Computed values

[r2SCAN ΔSCF on r2SCAN+rVV10 geometries] (101) surface of α-cristobalite SiO2 with a single-silanol density of 4.9 nm⁻², N atom (in C10H29N4Ta; bonded to C and Ta) of reacted Ta(NtBu)(NMe2)3 (turned into C10H29N4Ta (with H2 from the slab, on O)), 0.61 nm⁻² coverage (remark: its lab check passed, but had no case like this; other products may be lower): EB(N 1s) (adsorbate-free surface E_vac = 0, calibrated to one experimental line) = 402.83 eV
[PBEsol ΔSCF on r2SCAN+rVV10 geometries] bare (100) face of TiN, surface N atom (bonded to 5 Ti, and to Mo of the adsorbate; level with the adsorbate-free surface's top heavy atom) beside the adsorbed product of the step MoF6 → MoF5* + F*, 0.86 nm⁻² coverage (remark: its lab check passed, but had no case like this; the program warned about the relaxation's electronic state; may be in another magnetic state; the product may have lower forms): N 1s core-level binding energy relative to EF (calibrated against one experimental peak) = 397.36 eV, ΔBE(N 1s) vs. the substrate peak = -0.08 eV